Relaxed structures from a DFT study of the reaction GeH4(g) + H* → GeH3* + H2(g) (exchange with a surface group; the molecule's Ge atom gives one of its own H atoms to the leaving group, and takes the surface's) at a surface N atom on H-covered AlN(000-1); H on three top atoms in four

They can include metastable forms, forms that only their symmetry keeps from distorting, and reference structures, such as a clean host or a free molecule. Many lattices were held, and may come from another functional. Learned potentials proposed many of the starting structures, and made any amorphous part.

A slab (48 Al, 1 Ge, 29 H and 51 N atoms), relaxed in r2SCAN+rVV10 with the first 45 atoms held:
129
Lattice="10.7519 0 0 -5.3759 9.3114 0 0 0 30" pbc="T T F"
H 0.842 0.057 6
H 2.317 0.795 6
H 7.594 2.252 6
H 6.218 3.161 6
H 7.692 3.899 6
H 2.218 5.356 6
H 0.842 6.265 6
H 2.317 7.003 6
H -3.158 8.459 6
N 1.792 0 6.337
N 7.168 3.104 6.337
N 1.792 6.208 6.337
H 7.168 0 6.707
H -0.896 1.552 6.707
H 4.48 1.552 6.707
H 1.792 3.104 6.707
H -0.896 4.656 6.707
H 4.48 4.656 6.707
H -3.584 6.208 6.707
H -0.896 7.76 6.707
H 4.48 7.76 6.707
Al 1.792 0 8.287
Al 7.168 0 8.287
Al -0.896 1.552 8.287
Al 4.48 1.552 8.287
Al 1.792 3.104 8.287
Al 7.168 3.104 8.287
Al -0.896 4.656 8.287
Al 4.48 4.656 8.287
Al -3.584 6.208 8.287
Al 1.792 6.208 8.287
Al -0.896 7.76 8.287
Al 4.48 7.76 8.287
N 3.584 0 8.875
N 8.96 0 8.875
N 0.896 1.552 8.875
N 6.272 1.552 8.875
N -1.792 3.104 8.875
N 3.584 3.104 8.875
N 0.896 4.656 8.875
N 6.272 4.656 8.875
N -1.792 6.208 8.875
N 3.584 6.208 8.875
N -4.48 7.76 8.875
N 0.896 7.76 8.875
Al 8.96 0 10.747
Al 3.584 3.103 10.747
Al -1.792 6.207 10.747
Al 3.578 0 10.763
Al 0.899 1.547 10.763
Al 6.275 1.557 10.763
Al 8.954 3.103 10.763
Al 0.899 4.661 10.763
Al 6.275 4.65 10.763
Al 3.578 6.207 10.763
Al -4.477 7.765 10.763
Al 0.899 7.754 10.762
N 1.792 0 11.394
N 7.168 0 11.369
N -0.896 1.551 11.369
N 4.48 1.553 11.37
N 1.793 3.104 11.37
N 7.168 3.104 11.393
N -0.896 4.656 11.369
N 4.48 4.654 11.37
N -3.583 6.208 11.368
N 1.792 6.207 11.394
N -0.896 7.759 11.367
N 4.48 7.76 11.368
Al 7.157 0 13.243
Al 4.485 1.543 13.246
Al -0.892 1.562 13.245
Al 1.782 3.104 13.245
Al -0.891 4.647 13.244
Al 4.485 4.664 13.246
Al 7.157 6.208 13.244
Al -0.89 7.768 13.242
Al 4.486 7.751 13.243
Al 1.793 0 13.292
Al 7.168 3.104 13.291
Al 1.793 6.208 13.292
N 3.602 -0.001 13.871
N 8.96 0 13.872
N 6.264 1.538 13.872
N 0.888 1.568 13.875
N -1.776 3.104 13.874
N 3.581 3.104 13.88
N 0.888 4.64 13.875
N 6.264 4.67 13.873
N -1.792 6.208 13.871
N 3.601 6.208 13.873
N 6.264 7.746 13.873
N 0.888 7.774 13.873
Al 8.96 0.001 15.729
Al 3.578 3.104 15.739
Al -1.792 6.207 15.728
Al 0.93 1.497 15.763
Al 6.304 1.609 15.762
Al 8.891 3.104 15.765
Al 6.304 4.598 15.764
Al 0.93 4.711 15.763
Al 3.521 6.21 15.763
Al 0.931 7.701 15.763
Al -4.445 7.819 15.764
Al -1.854 9.31 15.761
N 1.796 0.003 16.302
N 7.167 0 16.33
N -0.895 1.554 16.329
N 4.48 1.55 16.329
N 7.166 3.104 16.307
N -0.895 4.654 16.328
N 4.48 4.658 16.33
N -3.584 6.208 16.33
N 1.795 6.205 16.302
N -0.894 7.758 16.33
N 4.482 7.761 16.332
N 1.788 3.104 16.386
H 7.182 0.001 17.354
H 9.848 1.535 17.352
H 4.482 1.564 17.353
H 4.482 4.643 17.354
H -0.906 4.674 17.352
H -3.568 6.207 17.354
H -0.902 7.746 17.354
H 4.474 7.774 17.356
Ge 1.778 3.104 18.254
H 1.069 1.851 18.774
H 3.218 3.101 18.788
H 1.069 4.354 18.778
